Computed values

We ran HSE06 at r²SCAN's lattice on the (S_N + C_N) complex in wurtzite AlN [P6_3mc] (q = 0, point group Cs) and found that its average C–Al bond length over 4 bonds to the defect C is 1.894 Å.

We ran r²SCAN with HSE06 band edges on the F_i defect in Al3InAs4 [P-43m] (ordered alloy, at the chemical-potential limit that minimizes the defect formation energy, μ_F = -4.75 eV referenced to the element) (remark: a lower state may be missing; not checked against measurements) and found that its energy of formation for net charge +1 with the electron chemical potential at the VBM is 2.21 eV, its energy of formation for net charge -1 with the electron chemical potential at the VBM is 2.70 eV and its energy of defect formation with the Fermi level at the gap centre is 1.62 eV.

When the Li_Ga defect in zinc-blende GaP [F-43m] (spin-polarized, total moment 1 μB at charge state -1 and 0 μB at charge state -2) is calculated with DD-r²SCAN (remark: from an extrapolated curve; such barriers missed their lab check, and real ones can be far lower), the classical electron capture barrier at charge -1 from the configuration coordinate diagram is 2.37 eV and the Marcus barrier for hole capture in charge state -2 is 0.20 eV.

We ran PBEsol on HSE06 geometries on the (Ta_Hf + La_Hf) complex in ZrHfO4 [Pc] (polar orthorhombic phase, Hf and Zr in alternate (001) planes, charge -1, spin 1/2, about C1 symmetry, nucleus: Zr with 7 O at 2.04 to 2.26 Å, 3.45 Å from the atom with the most spin) (remark: hardly checked against measurements for such a metal; the isotropic part lacks core polarization) and found that its axial hyperfine parameter b of ⁹¹Zr (defined by A∥ = a + 2b) is -0.72 MHz.

When an O atom (bonded to 2 Ga and 1 Zn; 3.98 Å from the defect) at an O vacancy (charge 0; the missing O was bonded to 1 In and 2 Ga; nearest metals Ga at 1.3 Å, In at 1.9 Å, Ga at 2.0 Å, Zn at 3.3 Å and Ga at 3.4 Å) in amorphous In-Ga-Zn oxide (In:Ga:Zn = 1:4:1) is calculated with r2SCAN (remark: not checked against measurements; a learned potential made the glass; with the core hole its sign may differ), the O 1s BE shift (initial state only) vs. mean O BE of the defect-free film is 0.01 eV and the O 1s binding energy shift without final-state effects, relative to the same atom in the absence of the defect is -0.03 eV.

We ran HSE06 ΔSCF on r²SCAN+rVV10 geometries on a surface Hf atom (bonded to 5 O and F, and to Cl of the adsorbate; 3.4 Å below the adsorbate-free surface's top heavy atom) beside intact adsorbed SiMe3Cl on amorphous HfO2 with a surface fluorine density of 6.7 nm⁻² (coverage 0.84 × 10¹⁴ cm⁻²) (remark: its lab check passed, but had no case like this; one small patch, and a learned potential made the glass; the surface is metastable, as it has a lower form; its calibration, in a metal, may not carry over; less sure for a transition metal in a compound) and found that its Hf 4f7/2 binding energy (referenced to the vacuum level of the adsorbate-free surface, calibrated to one measured line) is 22.60 eV.

When the reaction Rh(cod)(Cp)* → Rh(cyclo[CCHCHCHCH])(cod)* + H* on Rh(111) precovered with 7.6 CO per nm² (1.57 nm² cell, cod: 1,5-cyclooctadiene) is calculated with harmonic transition-state theory on RPBE//rev-vdW-DF2 (remark: may be too fast, as any rise to the separated fragments isn't counted; the reactant is unbound in this method, so this means little), the log10(kf/s⁻¹) at 200 °C is 5.3, the log10(kf/s⁻¹) at 300 °C is 6.8 and the log10(kf/s⁻¹) at 400 °C is 7.8.

We ran r²SCAN+rVV10 on rev-vdW-DF2 geometries on an ordered monolayer of the thiol C4H10S (R-SH → RS* + ½ H2, R = butyl) on clean ruthenium (10-10) surface (remark: this kind of calculation missed its lab check) and found that its most favorable packing density by energy per molecule (3.49 or 4.36) is 4.36 molecules/nm².

When Br migration by the interstitial mechanism in AuAl2 [Fm-3m] is calculated with r²SCAN + harmonic transition-state theory (remark: not checked against measurements; the lowest interstitial has a host atom off its site, which may take a high barrier to reach; in the undisturbed crystal it would dissolve less, bind to vacancies much more strongly and perhaps move faster; the barrier differs much at the rougher settings that chose the path; most of the impurity would be trapped at vacancies, so a measured diffusivity would be lower; reaching this path from the most stable site may cost more), the log10 diffusivity (m²/s, T = 100 °C) is -17.5, the log10 diffusivity (m²/s, T = 400 °C) is -13.0, the log10 diffusivity (m²/s, T = 800 °C) is -10.9, the Arrhenius activation energy Ea of diffusion at 400 °C is 0.75 eV and the log₁₀[D₀/(m² s⁻¹)] at 400 °C is -7.3.

We ran optB88-vdW//rev-vdW-DF2 on cleavage of SiH2I2* into SiH2I* + I* on a TaSi2(10-12) slab terminated by Si and pre-covered by 7.9 CH3 per nm² (cell cross-section 1.53 nm^2) (remark: the same calculation in rev-vdW-DF2 missed its lab check on clean surfaces' barriers; the layer has a lower arrangement that the search missed; the surface itself rearranges; a lower path, on which other bonds change too, may exist; the barrier may be too low, as DFT didn't follow the whole path) and found that its TS energy vs. gas-phase reactant is 1.49 eV.

We ran r²SCAN ΔSCF on an O atom (neighbours Ga at 1.86 Å (which has 4 O), In at 2.17 Å (5 O), In at 2.22 Å (7 O), In at 2.41 Å (7 O)) in amorphous In-Ga-O with In:Ga = 2:1 (melt-quench model no. 4, without defects) (remark: not checked against measurements; a learned potential made the glass) and found that its XPS chemical shift ΔEb of the O 1s level relative to its mean in the defect-free film is -0.07 eV.

We ran r2SCAN on one oxygen atom introduced into the amorphous Ta39Al14N47 structure (averaged over the simulated samples) (remark: not checked against measurements; a lower path may have been missed; an unconverged hop may be higher; a learned potential made the glass) and found that its zero-point correction to the activation energy of permeation (from triplet O2 gas) is 0.02 eV.

We ran HSE06 on the (Co_i + C_Si) complex in Si-I (energetically preferred configuration in each charge state) and found that its lowest principal elastic dipole moment at charge 0 (positive sign: defect expands the lattice) is -18.4 eV, its median of the three elastic dipole tensor eigenvalues for the defect with charge 0 (positive when the crystal tends to expand) is -14.6 eV and its P1 in the 0 charge state (elastic dipole principal values ordered P1 ≥ P2 ≥ P3, positive for dilatation of the crystal) is -10.8 eV.

When the band of the antisymmetric deformation of CH3 bonded to N (mixed with the antisymmetric deformation of CH3 bonded to C; 4 modes per cell) at the reacting site after the step N-H* + Mo(NtBu)2(NMe2)2 → N-Mo(NtBu)2(NMe2)* + HNMe2 on β-Si3N4(0001) covered with NH2 (6.0 nm⁻²) and NH (6.0 nm⁻²) (supercell cross-section 1.5 nm²) is calculated with r²SCAN+rVV10 (remark: the product may have lower forms), the assigned motion's contribution to the vibrational band is 69 %.

When Ti(OiPr)4 adsorbed on hydroxylated rutile SnO2(110), with 4.7 terminal OH and 4.7 bridging OH per nm² (0.58 intact molecules per nm²) is calculated with ωB97M-V//r²SCAN+rVV10 (remark: not checked against measurements; depends on the slab's thickness; at best metastable, as a reacted form is lower in r2SCAN+rVV10), the adsorption energy E_ads (negative = exothermic) is -1.58 eV.

We ran HSE06 on an O vacancy in the interface region of SiO2 on Si(001), model 2 (1.4 Å into the Si from interface 1, total charge 0, reaction: Si-Si + HCl → Si-Cl + H-Si) (remark: one path at one site in one model; may include a change elsewhere in the stack; not checked against measurements) and found that its energy change from the isolated neutral site and gaseous HCl to the initial state is 0.14 eV, its relative energy of the transition state (zero: separated neutral site and HCl gas molecule) is 1.68 eV and its relative energy of the final state (zero: separated neutral site and HCl gas molecule) is 0.22 eV.

When a bilayer of GaSe-type GaInS2 (S-Ga-In-S from the bottom) on ZrS2 in AbC AccA stacking (site letters run upward, cations lowercase and anions uppercase, layers constrained to equal in-plane lattice constants) is calculated with r²SCAN+rVV10 (remark: not checked against measurements), the calculated energy band gap is 1.09 eV.

We ran B3LYP-D4/C-PCM on the reaction of H3O⁺(aq) with the SiGe model cluster GeH2(OH)-SiH3 that hydrolyzes the Ge–Si bond (reactants plus 3 explicit H2O, etchant conc. 1 M, direct non-adduct route) (remark: this method missed its lab check; probably too high, as the hydronium must stay beside the bond; ωB97M-V's barriers for Ge and SiGe are far above those from measured etch rates) and found that its ΔG at 25 °C from the lower to the upper of the two points defining the ωB97M-V barrier is 206.1 kJ mol⁻¹.

We ran HSE06 on r²SCAN geometries on an excess Sn atom in non-crystalline Si4O5N2 (charge +1, Fermi level at the gap centre, ⟨lowest-energy site⟩ averaged over the simulation cells) (remark: not checked against measurements; a learned potential made the glass; charge or spin leaves the guest in some cells) and found that its solution energy relative to an isolated Sn atom is -1.42 eV.

When N interstitial migration in MoP [P-6m2] (N adjacent to 1 P and 1 Mo at the highest saddle of the three-dimensional diffusion path, with host P shifted out of lattice positions) is calculated with r2SCAN, the ħω of N (softer of two modes perpendicular to the path, fixed host) is 35 meV and the higher vibrational energy ħω of N perpendicular to the migration path (host atoms fixed) is 128 meV.

When CH3CH(CH3)OH* → CH3C(CH3)OH* + H* on Mo(110) precovered with 10.7 F/nm² (cell cross-section 1.12 nm^2) is calculated with harmonic transition-state theory on r²SCAN+rVV10//rev-vdW-DF2 (remark: the same calculation in rev-vdW-DF2 missed its lab check on clean surfaces' barriers; the layer has a lower arrangement that the search missed; the barrier may be too high, as the path starts above the reactants' lowest state; the barrier may be too low, as DFT didn't follow the whole path; may be too fast, as any rise to the separated fragments isn't counted), the log10(kf/s⁻¹) at 200 °C is -2.0, the log10(kf/s⁻¹) at 300 °C is 0.7 and the log10(kf/s⁻¹) at 400 °C is 2.6.

We ran RPBE on r²SCAN geometries on Pt migration by the vacancy mechanism in HfC [Fm-3m] (on Hf's site, paired with a vacancy of Hf) (remark: the same calculation in r2SCAN missed its lab check; an upper bound) and found that its diffusion activation energy at constant vacancy concentration is 3.63 eV.

We ran r2SCAN on the Er_Si defect in 3C-SiC [F-43m] (electrically neutral, paramagnetic with 1 unpaired e⁻) and found that its off-center displacement of Er is 0.15 Å.

We ran LAK ΔSCF on r²SCAN geometries on an O atom (neighbours Ga at 1.82 Å (which has 4 O), Zn at 1.95 Å (5 O), Zn at 2.06 Å (4 O), In at 2.14 Å (6 O)) in amorphous multicomponent oxide with In, Ga and Zn cations in a mole ratio of 2:1:3 (melt-quench model no. 5, without defects) (remark: not checked against measurements; a learned potential made the glass) and found that its XPS chemical shift ΔEb of the O 1s level relative to its mean in the defect-free film is 0.26 eV.